Relaxed structures from a DFT study of an O vacancy near the interface of Al2O3 on As-terminated In0.5Ga0.5As(001)

They can include metastable forms and reference structures, such as a clean host or a free molecule. Learned potentials proposed many of the starting structures, and made any amorphous part.

A periodic cell (Al58As56Ga24H4In24O80), relaxed in r2SCAN:
246
Lattice="11.849 0 0 0 11.7451 0 -0.5169 -0.4714 31.2563" pbc="T T T"
As 0.938 0.739 0.224
As 7.936 2.075 0.234
As 4.142 4.691 0.177
H 5.248 5.723 0.349
As 8.121 7.741 0.262
As 10.658 4.841 0.405
As 0.685 6.503 0.496
As 3.477 9.362 0.631
As 9.606 9.702 0.639
In 11.808 2.757 1.565
In 5.797 8.721 1.557
Ga 2.657 11.472 1.607
Ga 8.523 0.007 1.746
In 5.717 2.95 1.684
Ga 2.645 5.702 1.896
Ga 9.011 5.941 1.864
In 11.699 8.611 1.886
As 4.113 1.304 3.016
As 10.088 1.386 3.109
As 7.393 4.416 3.112
As 4.194 7.187 3.179
As 7.259 10.173 3.212
As 1.427 4.114 3.296
As 1.402 10.134 3.305
As 10.144 7.286 3.517
Ga 8.695 2.83 4.579
In 5.662 11.663 4.646
Ga 2.854 2.72 4.68
In 5.722 5.717 4.696
Ga 2.814 8.636 4.675
In 11.592 11.619 4.671
In 11.728 5.641 4.778
Ga 8.658 8.751 4.772
As 1.427 1.292 6.131
As 7.329 1.361 6.084
As 4.132 10.148 6.145
As 4.176 4.2 6.167
As 10.029 4.227 6.16
As 1.462 7.182 6.17
As 7.292 7.227 6.167
As 10.045 10.18 6.207
Ga 8.674 -0.089 7.607
In 11.68 2.774 7.603
Ga 2.801 5.697 7.605
Ga 8.678 5.749 7.605
In 11.672 8.653 7.62
Ga 2.765 11.581 7.627
In 5.77 2.768 7.654
In 5.722 8.7 7.653
As 4.147 1.297 9.103
As 10.065 1.329 9.073
As 1.413 4.265 9.072
As 7.334 4.289 9.101
As 4.135 7.171 9.073
As 10.046 7.199 9.088
As 1.413 10.122 9.104
As 7.337 10.182 9.092
Ga 2.781 2.798 10.532
Ga 8.726 2.817 10.523
In 11.627 5.699 10.549
Ga 2.771 8.612 10.546
In 5.756 -0.137 10.614
In 11.656 -0.139 10.554
In 5.705 5.731 10.584
Ga 8.695 8.705 10.558
As 1.387 1.378 11.993
As 7.37 1.405 12.023
As 1.366 7.164 12.008
As 7.308 7.224 12.011
As 4.18 10.043 11.996
As 10.078 10.158 12.046
As 4.125 4.234 12.06
As 10.077 4.203 12.052
Ga 2.792 -0.163 13.305
Ga 8.66 5.708 13.406
Ga 8.762 -0.023 13.483
Ga 2.674 5.665 13.485
In -0.187 8.65 13.512
In -0.166 2.784 13.606
In 5.796 2.838 13.561
In 5.752 8.636 13.602
As 4.138 1.241 14.79
As 1.427 10.248 14.821
As 4.007 7.108 14.937
As 9.969 7.136 14.876
As 7.415 10.27 14.892
As 10.127 1.335 15.149
As 1.389 4.244 15.143
As 7.32 4.418 15.058
Ga 8.784 8.779 16.317
Ga 2.851 8.855 16.274
In 5.626 -0.206 16.371
Ga 2.783 2.517 16.411
Ga 8.698 2.925 16.467
In 11.526 5.782 16.485
In -0.09 -0.237 16.623
In 5.521 5.718 16.582
As 0.756 7.971 17.504
As 6.584 7.974 17.512
H 8.422 0.323 17.737
As 2.121 0.581 17.791
As 7.317 1.363 17.769
As 4.559 3.511 17.759
As 10.641 9.459 17.933
As 4.666 9.6 17.866
As 9.983 4.51 18.243
H 1.082 7.679 18.956
Al 3.004 3.967 19.435
O 9.608 -0.235 19.743
O 1.402 4.679 19.746
O 6.877 5.907 19.822
Al -0.169 3.759 19.86
Al 6.919 7.856 19.906
O -0.001 1.971 19.967
Al 8.633 5.718 19.967
Al 1.576 1.069 20.085
Al 7.469 1.755 20.197
O 6.94 9.629 20.188
O 4.525 0.372 20.314
O 8.774 7.494 20.398
Al 10.407 1.057 20.5
O 9.14 2.342 20.52
Al 8.334 10.679 20.519
O 2.744 2.515 20.648
O 3.819 5.18 20.552
Al 5.628 10.838 20.627
O 6.103 2.812 20.703
Al 4.501 1.987 20.752
Al 5.473 5.761 20.873
O 7.13 0.179 20.959
Al 2.128 5.859 21.034
O 5.455 7.529 21.085
O 1.15 -0.107 21.289
O 2.634 7.536 21.406
O 11.144 3.881 21.586
O 8.74 4.966 21.597
O 0.383 6.406 21.597
Al 9.849 8.254 21.657
O -0.303 8.906 21.85
O 9.131 9.879 21.881
Al 9.34 3.333 22.014
Al 4.145 8.332 22.01
O 4.732 10.053 22.016
O 10.507 0.742 22.28
O 6.239 5.143 22.402
Al 1.083 7.864 22.393
Al 0.656 10.415 22.375
O 4.417 2.671 22.494
Al 6.183 3.342 22.456
O 1.988 4.78 22.491
O 7.798 2.556 22.638
Al 0.189 5.001 22.624
Al 2.715 3.217 22.738
Al 7.927 5.908 22.913
O 9.286 7.173 22.986
O 1.934 9.407 23.04
Al 9.741 10.857 23.222
Al 11.42 1.848 23.338
O 1.243 2.434 23.297
Al 4.792 10.99 23.585
O 10.105 3.001 23.673
O 4.107 7.727 23.715
O 5.888 0.758 23.764
O 11.416 10.737 23.828
O 8.474 0.031 24.009
Al 7.474 1.49 24.014
O 3.533 0.533 24.127
O 1.25 7.292 24.089
O 7.088 7.056 24.23
O 6.126 3.16 24.306
O -0.394 5.167 24.317
Al 4.633 1.967 24.431
O 8.322 4.858 24.37
O 6.137 10.014 24.363
O 9.059 9.443 24.528
O 3.219 3.304 24.607
Al 8.807 7.721 24.623
Al 2.59 8.574 24.561
Al 5.386 7.17 24.785
Al 9.962 4.298 24.895
O 3.769 9.979 24.853
O -0.014 1.406 25.017
Al 7.717 10.453 24.956
Al 6.687 4.64 25.097
Al 1.547 2.392 25.204
O 5.117 5.469 25.279
Al 0.842 6.067 25.317
Al -0.12 -0.281 25.406
Al 3.032 -0.279 25.686
O 7.896 1.664 25.81
Al 3.617 4.564 25.89
O 1.369 10.749 25.947
O 2.497 5.877 25.952
O 9.571 6.963 25.955
Al 5.327 9.847 25.985
O 1.01 3.689 26.245
O 2.469 1.319 26.304
O 4.925 2.061 26.274
O 5.328 8.088 26.308
O 2.24 8.431 26.317
O 9.868 3.455 26.444
O 10.323 0.039 26.482
Al 9.527 1.664 26.599
O 7.114 10.252 26.592
O 6.868 4.102 26.74
Al 6.563 2.347 26.764
O 0.307 6.695 26.898
O 4.445 11.132 26.862
Al 10.6 7.538 27.231
O 11.151 9.24 27.256
Al 1.145 9.55 27.342
Al 3.479 2.141 27.546
Al 2.155 6.973 27.469
Al 1.068 3.653 27.986
Al 5.204 7.609 28.04
Al 10.621 10.811 27.988
O 3.838 6.503 28.235
Al 9.677 3.709 28.297
Al 6.759 4.855 28.329
Al 7.68 10.019 28.261
O 9.372 1.934 28.368
O 6.892 2.018 28.426
O 6.592 6.585 28.423
O 8.399 8.469 28.379
O 0.46 11.12 28.377
O 1.828 2.148 28.624
Al 4.744 11.243 28.627
O 11.334 4.113 28.684
O 1.69 5.271 28.678
O 1.78 8.435 28.658
O 9.044 11.115 28.715
O 8.46 4.914 28.771
O 10.342 6.762 28.829
O 4.702 9.149 28.765
O 4.43 1.357 28.884
Al 3.603 4.835 28.904
O 6.536 11.179 29.007
O 5.398 4.081 29.138
Al 8.439 6.865 29.1
Al 7.995 0.806 29.206
O 2.975 11.034 29.162
Al 1.553 0.452 29.342
Al -0.095 5.737 29.354
Al 3.069 9.272 29.577
Al 5.655 2.353 29.694
H 9.515 9.43 30.466

A periodic cell (Al58As56Ga24H4In24O80, charge +2), relaxed in r2SCAN:
246
Lattice="11.849 0 0 0 11.7451 0 -0.5169 -0.4714 31.2563" pbc="T T T"
As 4.167 4.772 0.147
As 8.039 2.03 0.231
As 0.595 6.498 0.215
As 8.367 7.819 0.213
As 10.613 4.803 0.319
H 5.229 5.842 0.344
As 0.806 0.533 0.379
As 9.81 9.82 0.605
As 3.745 9.385 1.073
In 6.28 9.01 1.253
In 11.791 2.767 1.546
In 5.637 3.067 1.629
Ga 2.462 5.729 1.665
Ga 8.641 0.072 1.755
In 11.788 8.532 1.802
Ga 9.094 5.915 1.866
Ga 2.534 11.56 1.926
As 3.809 7.515 2.809
As 4.123 1.396 3.034
As 7.369 4.486 3.017
As 10.067 1.52 3.136
As 1.401 4.192 3.218
As 7.359 10.289 3.226
As 1.23 10.149 3.404
As 10.165 7.346 3.473
In 5.754 5.962 4.491
In 5.648 -0.035 4.633
Ga 2.837 2.856 4.641
Ga 8.636 2.929 4.598
In 11.515 0.036 4.724
Ga 2.676 8.732 4.727
In 11.706 5.684 4.751
Ga 8.725 8.835 4.76
As 4.168 4.441 5.993
As 1.433 1.413 6.093
As 7.279 1.444 6.054
As 9.993 4.306 6.138
As 7.271 7.362 6.092
As 4.096 10.21 6.106
As 1.4 7.228 6.172
As 10.028 10.278 6.224
In 5.722 2.939 7.55
Ga 2.749 -0.064 7.594
Ga 8.622 -0.001 7.605
In 11.651 2.852 7.591
Ga 2.781 5.792 7.588
Ga 8.633 5.828 7.566
In 11.646 8.74 7.631
In 5.687 8.787 7.634
As 4.121 1.438 9.011
As 10.029 1.407 9.04
As 1.392 4.35 9.026
As 4.111 7.254 9.042
As 9.989 7.285 9.041
As 7.288 4.385 9.051
As 1.395 10.225 9.064
As 7.29 10.268 9.064
In 11.616 -0.065 10.53
Ga 2.743 2.879 10.499
Ga 8.679 2.897 10.482
In 11.584 5.78 10.5
Ga 2.738 8.701 10.509
Ga 8.647 8.782 10.536
In 5.704 -0.017 10.555
In 5.664 5.807 10.567
As 1.348 1.455 11.947
As 1.325 7.245 11.943
As 4.143 10.143 11.93
As 7.324 1.488 11.975
As 4.088 4.299 12.023
As 10.036 4.279 11.991
As 7.269 7.296 11.976
As 10.035 10.227 12.005
Ga 2.742 -0.095 13.262
Ga 8.705 0.043 13.437
Ga 2.626 5.738 13.429
Ga 8.618 5.766 13.367
In 5.753 2.9 13.543
In 5.706 8.725 13.546
In 11.617 8.707 13.468
In -0.219 2.856 13.558
As 4.086 1.297 14.746
As 9.922 7.199 14.826
As 1.379 10.302 14.767
As 3.957 7.197 14.858
As 7.363 10.337 14.851
As 7.285 4.48 15.021
As 10.069 1.395 15.087
As 1.34 4.316 15.074
Ga 2.805 8.918 16.233
In 5.549 -0.168 16.335
Ga 8.722 8.827 16.271
Ga 2.727 2.591 16.354
Ga 8.658 2.976 16.436
In 11.483 5.843 16.427
In -0.166 -0.194 16.55
In 5.452 5.794 16.5
As 0.709 8.023 17.464
As 6.542 8.016 17.476
H 8.357 0.348 17.694
As 2.026 0.636 17.704
As 7.254 1.394 17.721
As 4.493 3.623 17.657
As 4.624 9.63 17.839
As 10.584 9.506 17.878
As 9.99 4.53 18.197
H 1.034 7.726 18.914
Al 2.996 3.99 19.417
O 9.596 -0.196 19.734
O 6.863 5.901 19.762
Al -0.177 3.84 19.866
Al 8.611 5.692 19.94
Al 6.908 7.833 19.867
Al 1.528 1.111 20.002
O -0.042 2.047 20.017
O 1.435 4.688 19.996
Al 7.371 1.713 20.144
O 6.945 9.596 20.219
O 4.508 0.261 20.382
O 2.78 2.455 20.44
O 8.776 7.471 20.361
Al 10.34 1.134 20.476
O 9.006 2.342 20.518
O 3.872 5.156 20.514
Al 8.347 10.662 20.485
O 6.017 2.733 20.743
Al 5.648 10.783 20.715
Al 4.422 1.877 20.811
Al 5.507 5.72 20.859
O 7.133 0.145 20.981
O 5.47 7.494 21.086
O 1.129 -0.055 21.259
Al 2.336 5.772 21.307
O 10.875 4.06 21.442
O 2.651 7.523 21.525
O 8.574 4.954 21.583
Al 9.9 8.223 21.572
O -0.204 8.763 21.75
O 9.216 9.865 21.827
Al 9.22 3.341 21.99
O 0.734 6.106 22.126
Al 4.182 8.26 22.058
O 4.763 9.969 22.123
Al 0.679 10.367 22.246
O 10.486 0.855 22.276
O 6.176 5.09 22.419
O 4.334 2.515 22.537
Al 6.084 3.289 22.49
Al 1.12 7.819 22.555
O 7.738 2.559 22.745
O 1.004 3.19 22.844
Al -0.042 4.704 22.786
Al 7.89 5.907 22.917
O 9.488 7.082 22.899
Al 2.783 3.302 23.012
O 3.002 5.05 22.959
O 1.934 9.457 23.092
Al -0.307 1.979 23.176
Al 9.747 10.912 23.151
O 10.2 3.129 23.639
O 4.218 7.508 23.727
O 11.416 10.707 23.691
Al 4.733 10.825 23.713
O 8.416 -0.027 23.948
O 5.877 0.548 23.982
Al 7.42 1.422 24.049
O 7.302 7.252 24.036
O 3.521 0.335 24.321
O 5.971 3.069 24.362
O 8.209 4.866 24.42
Al 3.625 5.881 24.407
O 0.955 7.647 24.364
O 6.1 9.653 24.446
O 11.396 5.2 24.475
Al 9.016 7.741 24.469
O 9.122 9.469 24.516
O 0.507 1.32 24.604
Al 4.559 1.808 24.609
O 3.048 2.898 24.69
Al 5.723 7.542 24.741
Al 9.871 4.369 24.941
Al 2.12 8.988 24.887
Al 7.682 10.374 24.881
O 3.782 9.805 25.018
Al 6.562 4.548 25.133
O 5.288 5.741 25.074
Al 0.043 -0.267 25.189
Al 0.636 6.252 25.417
Al 1.689 2.261 25.614
O 2.396 5.867 25.676
O 7.95 1.669 25.797
O 1.385 10.507 25.782
O 9.695 6.984 25.856
Al 3.075 11.33 25.9
Al 5.361 9.794 26.171
O 10.606 0.24 26.379
O 4.91 1.821 26.426
O 9.82 3.518 26.469
O 5.506 8.063 26.464
Al 9.568 1.74 26.587
O 0.821 3.33 26.578
O 2.222 8.344 26.607
O 7.128 10.39 26.556
O 2.457 1.055 26.662
Al 6.551 2.206 26.794
O 6.746 3.994 26.778
O 0.348 6.566 27.15
O 4.343 10.86 27.135
Al 10.095 7.787 27.34
O 11.091 9.246 27.275
Al 2.266 6.655 27.436
Al 1.055 9.272 27.649
Al 3.49 1.982 27.86
Al 10.726 10.906 27.861
O 3.948 6.157 28.046
Al 5.175 7.41 28.104
O 8.495 8.395 28.118
Al 7.706 9.997 28.205
Al 1.119 3.445 28.271
Al 9.78 3.771 28.32
O 7.007 1.672 28.385
O 9.569 1.971 28.381
Al 6.76 4.736 28.377
O 0.562 10.941 28.422
O 6.617 6.484 28.54
O 1.802 5.155 28.642
O 9.097 11.142 28.565
O -0.461 4.168 28.782
Al 3.643 4.491 28.799
O 8.464 4.851 28.759
O 10.228 6.75 28.774
Al 0.009 5.913 28.903
Al 4.68 10.933 28.896
O 1.737 1.889 28.972
O 1.625 8.17 28.972
O 4.495 8.726 29.034
O 4.484 1.058 29.102
Al 8.402 6.779 29.096
O 5.561 3.806 29.229
O 6.402 10.61 29.153
Al 8.374 0.933 29.263
Al 1.552 0.214 29.578
O 2.961 10.727 29.591
Al 5.813 2.067 29.689
Al 2.951 8.921 29.857
H 9.659 9.579 30.418

A periodic cell (Al58As56Ga24H4In24O80, charge +2), relaxed in r2SCAN:
246
Lattice="11.849 0 0 0 11.7451 0 -0.5169 -0.4714 31.2563" pbc="T T T"
As 4.123 4.695 0.125
As 7.934 2.078 0.201
As 0.608 6.524 0.209
As 8.289 7.795 0.205
As 0.935 0.711 0.286
As 10.632 4.823 0.304
H 5.203 5.754 0.29
As 9.719 9.794 0.604
As 3.743 9.523 0.921
In 6.199 8.872 1.435
In -0.014 2.827 1.548
In 5.687 2.997 1.595
Ga 2.483 5.762 1.64
Ga 8.582 0.092 1.726
Ga 9.098 5.95 1.837
In 11.759 8.576 1.782
Ga 2.569 11.624 1.853
As 3.878 7.621 2.626
As 7.387 4.481 2.993
As 4.152 1.404 3.051
As 10.084 1.52 3.083
As 1.444 4.242 3.234
As 1.263 10.197 3.332
As 7.369 10.296 3.254
As 10.187 7.346 3.47
Ga 2.864 2.859 4.635
Ga 8.682 2.932 4.578
Ga 2.738 8.771 4.639
In 5.682 -0.01 4.665
In 11.541 0.047 4.696
In 5.919 5.799 4.692
In 11.74 5.712 4.769
Ga 8.766 8.852 4.761
As 1.453 1.421 6.091
As 7.334 1.46 6.068
As 10.03 4.313 6.141
As 4.181 4.402 6.059
As 1.475 7.268 6.135
As 4.124 10.215 6.102
As 7.34 7.391 6.152
As 10.078 10.288 6.226
Ga 2.774 -0.062 7.597
Ga 8.674 0.007 7.62
In 5.774 2.917 7.602
In 11.686 2.863 7.604
Ga 2.812 5.825 7.607
Ga 8.698 5.831 7.609
In 11.711 8.752 7.625
In 5.71 8.806 7.66
As 4.156 1.421 9.04
As 1.428 4.365 9.041
As 10.076 1.414 9.066
As 7.338 4.387 9.084
As 4.153 7.262 9.073
As 10.062 7.298 9.062
As 1.439 10.23 9.089
As 7.337 10.276 9.081
Ga 2.785 2.888 10.517
Ga 8.729 2.898 10.521
In 11.634 5.787 10.543
Ga 2.782 8.709 10.547
In 11.662 -0.06 10.561
In 5.753 -0.022 10.591
In 5.711 5.812 10.599
Ga 8.7 8.788 10.557
As 1.398 1.463 11.976
As 7.374 1.486 12.013
As 4.13 4.303 12.05
As 10.084 4.284 12.034
As 1.374 7.252 11.992
As 7.322 7.302 12.004
As 4.194 10.139 11.974
As 10.086 10.227 12.04
Ga 2.795 -0.087 13.298
Ga 8.664 5.776 13.412
Ga 8.76 0.04 13.481
Ga 2.674 5.738 13.476
In -0.186 8.712 13.524
In -0.164 2.857 13.6
In 5.796 2.903 13.57
In 5.758 8.714 13.594
As 4.139 1.301 14.788
As 1.44 10.311 14.811
As 4.016 7.176 14.917
As 9.978 7.189 14.886
As 7.418 10.328 14.891
As 10.131 1.393 15.13
As 1.391 4.313 15.131
As 7.325 4.476 15.058
Ga 8.783 8.831 16.325
Ga 2.853 8.907 16.273
In 5.619 -0.157 16.375
Ga 2.78 2.582 16.405
Ga 8.701 2.971 16.468
In 11.525 5.822 16.507
In -0.087 -0.184 16.61
In 5.508 5.768 16.577
As 0.766 8.017 17.497
As 6.588 8.003 17.522
H 8.423 0.353 17.714
As 2.122 0.637 17.781
As 7.321 1.395 17.755
As 4.55 3.561 17.756
As 10.652 9.51 17.927
As 4.677 9.638 17.871
As 9.993 4.505 18.251
H 1.109 7.748 18.949
Al 2.988 3.945 19.454
O 9.559 -0.271 19.748
O 1.382 4.645 19.788
O 6.85 5.876 19.84
Al -0.184 3.719 19.89
Al 6.891 7.813 19.924
O -0.019 1.928 19.988
Al 8.611 5.681 19.971
Al 1.566 1.033 20.095
Al 7.448 1.721 20.189
O 6.902 9.578 20.225
O 4.461 0.32 20.336
O 8.757 7.455 20.392
Al 10.38 1.012 20.497
O 9.121 2.301 20.53
Al 8.289 10.639 20.53
O 3.795 5.135 20.597
Al 5.575 10.784 20.619
O 2.733 2.49 20.685
O 6.074 2.767 20.715
Al 4.481 1.931 20.78
O 7.08 0.144 20.938
Al 5.449 5.716 20.897
Al 2.1 5.808 21.086
O 5.422 7.48 21.118
O 1.147 -0.158 21.29
O 2.591 7.483 21.462
O 11.134 3.825 21.625
O 8.718 4.913 21.596
O 0.353 6.343 21.678
Al 9.825 8.21 21.654
O -0.323 8.855 21.857
O 9.108 9.835 21.882
Al 9.324 3.286 22.025
Al 4.107 8.277 22.044
O 4.691 9.999 22.031
O 10.493 0.682 22.279
O 6.22 5.087 22.428
Al 0.652 10.36 22.37
O 4.407 2.595 22.526
Al 6.165 3.285 22.47
O 1.981 4.73 22.545
Al 1.037 7.809 22.454
O 7.78 2.507 22.649
Al 2.699 3.153 22.722
Al 0.182 4.927 22.691
Al 7.907 5.844 22.915
O 9.241 7.123 22.975
O 1.911 9.354 23.079
Al 9.744 10.828 23.195
Al 11.413 1.793 23.332
O 1.234 2.375 23.3
Al 4.767 10.925 23.593
O 10.091 2.936 23.691
O 5.879 0.685 23.785
O 4.061 7.673 23.76
O 11.403 10.67 23.827
O 8.461 -0.037 23.998
Al 7.47 1.424 24.007
O 3.518 0.454 24.164
O 1.149 7.298 24.192
O 6.105 3.1 24.33
O 7.062 6.973 24.281
Al 4.619 1.894 24.436
O 8.304 4.799 24.377
O 11.441 5.103 24.391
O 6.104 9.932 24.371
O 9.041 9.376 24.549
O 3.203 3.218 24.63
Al 8.794 7.657 24.614
Al 2.547 8.528 24.609
Al 5.356 7.121 24.812
Al 9.933 4.231 24.911
O 3.75 9.91 24.898
Al 7.694 10.387 24.927
O -0.009 1.321 25.001
Al 6.649 4.607 25.085
Al 1.55 2.298 25.209
O 5.062 5.419 25.297
Al -0.116 -0.361 25.399
Al 0.729 6.081 25.425
Al 3.013 -0.365 25.723
O 7.919 1.605 25.794
Al 3.552 4.508 25.872
O 9.637 6.917 25.913
O 2.407 5.807 25.983
Al 5.31 9.79 26
O 1.351 10.646 25.985
O 2.454 1.22 26.341
O 4.926 1.93 26.284
O 1.027 3.548 26.302
O 5.322 8.037 26.356
O 2.224 8.339 26.392
O 10.374 0.004 26.525
O 9.851 3.399 26.464
Al 9.54 1.613 26.599
O 7.101 10.226 26.581
Al 6.567 2.28 26.717
O 6.838 4.043 26.728
O 4.376 10.977 26.972
O 0.248 6.607 27.141
Al 10.333 7.654 27.322
O 11.165 9.222 27.329
Al 1.154 9.46 27.408
Al 3.505 2.028 27.545
Al 2.207 6.878 27.512
Al 1.083 3.51 28.029
Al 10.695 10.818 28.032
Al 5.206 7.527 28.067
O 3.873 6.394 28.232
O 8.536 8.369 28.168
Al 7.746 9.941 28.201
Al 9.684 3.645 28.315
Al 6.752 4.779 28.314
O 6.897 1.886 28.372
O 9.391 1.861 28.385
O 6.616 6.528 28.446
O 0.549 11.037 28.464
O 11.346 4.075 28.644
O 1.76 5.14 28.642
O 1.872 2.035 28.695
O 9.08 11.037 28.723
Al 4.765 11.115 28.715
Al 3.621 4.697 28.841
O 8.438 4.829 28.771
O 10.237 6.698 28.828
O 1.816 8.333 28.757
O 4.438 1.232 28.908
Al -0.049 5.802 28.931
O 4.708 8.992 28.925
O 6.574 11.024 29.04
O 5.42 3.976 29.131
Al 8.418 6.781 29.055
Al 8.022 0.73 29.187
Al 1.632 0.362 29.445
O 3.052 10.893 29.441
Al 5.687 2.247 29.641
Al 3.089 9.108 29.706
H 9.607 9.512 30.425

A periodic cell (Al58As56Ga24H4In24O80), relaxed in r2SCAN:
246
Lattice="11.849 0 0 0 11.7451 0 -0.5169 -0.4714 31.2563" pbc="T T T"
As 7.919 2.056 0.232
As 4.219 4.866 0.259
As 8.079 7.71 0.26
As 10.636 4.872 0.431
As 0.857 0.678 0.47
H 5.34 5.861 0.508
As 0.66 6.526 0.566
As 9.569 9.67 0.647
As 3.424 9.267 0.657
In 5.773 8.694 1.589
Ga 8.492 -0.01 1.731
In 11.728 2.833 1.678
In 5.679 3.012 1.686
Ga 2.691 11.389 1.728
Ga 2.66 5.761 1.948
Ga 8.967 5.949 1.888
In 11.651 8.615 1.944
As 4.129 1.304 3.033
As 10.052 1.356 3.138
As 7.385 4.402 3.147
As 7.243 10.166 3.223
As 1.453 4.138 3.327
As 4.193 7.207 3.269
As 1.386 10.088 3.382
As 10.109 7.271 3.555
Ga 8.68 2.821 4.613
Ga 2.851 2.701 4.703
In 5.724 5.703 4.741
In 11.586 11.619 4.707
In 5.666 11.661 4.67
In 11.72 5.643 4.807
Ga 2.813 8.624 4.762
Ga 8.636 8.748 4.798
As 7.323 1.353 6.114
As 1.421 1.29 6.156
As 4.167 4.182 6.192
As 10.025 4.22 6.181
As 1.447 7.167 6.218
As 7.284 7.225 6.2
As 4.134 10.16 6.183
As 10.033 10.172 6.228
Ga 8.67 -0.097 7.632
In 11.673 2.772 7.628
Ga 2.793 5.678 7.636
Ga 8.675 5.744 7.627
In 5.764 2.76 7.683
In 5.715 8.697 7.685
In 11.658 8.652 7.652
Ga 2.762 11.583 7.659
As 4.143 1.291 9.129
As 10.062 1.321 9.09
As 1.409 4.252 9.097
As 7.331 4.285 9.118
As 4.129 7.161 9.09
As 10.039 7.191 9.11
As 1.408 10.119 9.122
As 7.335 10.176 9.113
Ga 8.723 2.811 10.536
In 5.754 -0.144 10.635
In 11.653 -0.144 10.572
Ga 2.779 2.79 10.555
In 5.702 5.727 10.601
In 11.624 5.692 10.567
Ga 2.765 8.603 10.56
Ga 8.689 8.697 10.578
As 1.385 1.37 12.007
As 7.37 1.401 12.032
As 1.364 7.155 12.017
As 7.305 7.216 12.025
As 4.178 10.03 12.004
As 4.125 4.225 12.07
As 10.076 4.193 12.061
As 10.074 10.152 12.055
Ga 2.791 -0.174 13.311
Ga 8.659 5.697 13.414
Ga 8.762 -0.028 13.49
Ga 2.674 5.655 13.49
In -0.191 8.641 13.516
In -0.166 2.777 13.617
In 5.798 2.832 13.572
In 5.751 8.63 13.616
As 4.143 1.228 14.787
As 1.421 10.237 14.816
As 4.005 7.097 14.934
As 9.969 7.128 14.874
As 7.414 10.268 14.895
As 1.392 4.235 15.144
As 7.324 4.408 15.062
As 10.126 1.326 15.152
Ga 2.852 8.849 16.264
Ga 8.782 8.771 16.312
In 5.626 -0.211 16.382
Ga 2.788 2.503 16.406
Ga 8.7 2.915 16.474
In 11.53 5.775 16.479
In -0.091 -0.248 16.621
In 5.522 5.711 16.579
As 0.759 7.962 17.496
As 6.583 7.972 17.496
H 8.436 0.305 17.737
As 4.577 3.497 17.734
As 2.128 0.557 17.771
As 7.33 1.344 17.776
As 10.642 9.446 17.926
As 4.657 9.586 17.853
As 9.989 4.496 18.222
H 1.083 7.67 18.947
Al 3.017 3.951 19.407
O 9.641 -0.25 19.748
O 1.415 4.668 19.704
Al -0.153 3.744 19.828
O 6.891 5.909 19.789
O 0.016 1.96 19.947
Al 8.643 5.716 19.941
Al 6.933 7.862 19.887
Al 1.591 1.06 20.063
Al 7.489 1.749 20.205
O 6.956 9.635 20.183
O 4.564 0.36 20.287
O 8.788 7.491 20.379
Al 10.433 1.046 20.507
O 9.164 2.331 20.505
O 3.831 5.179 20.511
Al 8.363 10.671 20.524
O 2.76 2.493 20.584
Al 4.507 1.974 20.727
O 6.108 2.802 20.676
Al 5.668 10.85 20.665
Al 5.485 5.761 20.838
O 7.17 0.176 20.977
Al 2.145 5.86 20.987
O 5.47 7.531 21.052
O 1.173 -0.106 21.279
O 2.66 7.541 21.36
O 11.15 3.885 21.546
O 0.402 6.423 21.525
O 8.752 4.967 21.569
Al 9.888 8.244 21.627
O -0.275 8.917 21.831
O 9.157 9.859 21.88
Al 9.354 3.335 21.989
Al 4.163 8.337 21.975
O 4.74 10.059 22.022
O 10.535 0.739 22.288
Al 1.118 7.866 22.349
Al 6.186 3.343 22.422
O 1.984 4.774 22.441
O 6.252 5.137 22.358
Al 0.673 10.422 22.371
O 4.413 2.666 22.461
O 7.804 2.551 22.599
Al 0.184 5.026 22.559
Al 2.724 3.232 22.766
Al 7.94 5.927 22.874
O 9.361 7.16 22.958
O 1.948 9.408 23.03
Al 9.749 10.824 23.24
O 1.252 2.436 23.315
Al 11.431 1.857 23.35
Al 4.761 10.975 23.609
O 5.871 0.734 23.684
O 10.107 3.006 23.652
O 4.138 7.754 23.678
O 11.44 10.742 23.841
O 8.451 -0.002 23.97
Al 7.468 1.462 23.956
O 1.333 7.235 24.009
O 7.128 7.152 24.084
O 3.506 0.545 24.192
O 11.442 5.189 24.234
O 6.14 3.127 24.272
O 8.322 4.877 24.34
Al 4.648 1.948 24.396
O 6.111 10.004 24.391
Al 2.616 8.55 24.533
O 9.069 9.457 24.537
O 3.248 3.307 24.583
Al 8.819 7.733 24.565
Al 5.459 7.213 24.705
Al 9.975 4.32 24.86
O 3.743 9.994 24.877
Al 7.697 10.445 24.965
O -0.019 1.439 25.052
Al 6.722 4.584 25.081
Al 1.564 2.453 25.234
O 5.228 5.514 25.167
Al 0.905 6.002 25.231
Al -0.1 -0.262 25.411
Al 3.024 -0.231 25.771
O 7.963 1.638 25.753
Al 3.77 4.614 25.882
O 2.545 5.866 25.945
O 9.45 6.951 25.949
Al 5.29 9.82 26.016
O 1.363 10.807 26.045
O 5.028 1.838 26.202
O 0.947 3.816 26.159
O 5.342 8.048 26.279
O 2.215 8.417 26.276
O 2.444 1.415 26.441
O 9.892 3.467 26.416
O 10.361 0.02 26.507
Al 9.586 1.664 26.56
O 7.081 10.279 26.608
Al 6.619 2.257 26.715
O 6.894 4.015 26.712
O 0.259 6.721 26.69
O 4.365 11.043 26.944
Al 10.592 7.486 27.131
O 11.124 9.197 27.2
Al 1.13 9.483 27.307
Al 3.651 2.339 27.423
Al 2.124 6.952 27.458
Al 1.081 4.063 27.877
Al 5.215 7.476 27.989
Al 10.579 10.729 27.974
O 3.834 6.387 28.25
O 9.411 1.924 28.337
Al 9.715 3.7 28.262
Al 6.768 4.736 28.312
Al 7.592 10.016 28.292
O 6.919 1.963 28.395
O 6.606 6.465 28.368
O 8.271 8.465 28.437
O 0.415 10.935 28.507
O 2.512 3.279 28.578
O 1.45 5.663 28.64
O 1.822 8.44 28.628
O 11.346 4.144 28.704
O 9.012 11.085 28.708
Al 4.717 11.298 28.66
O 4.397 1.364 28.834
O 8.466 4.846 28.774
O 10.289 6.78 28.765
O 4.774 8.978 28.78
Al 3.652 4.696 28.943
Al 8.384 6.831 29.043
O 6.479 11.175 29.056
Al 8.056 0.817 29.198
O 5.407 3.975 29.158
O 3.059 10.886 29.339
Al -0.198 5.806 29.438
Al 3.19 9.078 29.579
Al 5.68 2.252 29.672
Al 1.478 -0.197 29.75
H 9.501 9.385 30.479
